Computed values

monoclinic GaTe in C2/m, Hg substituting for Ga (site 1 of 3), 1 in 18 by rVV10 (remark: doubtful) → net spin magnetic moment per cell 0.136 μ_B, maximum local spin moment 0.015 μ_B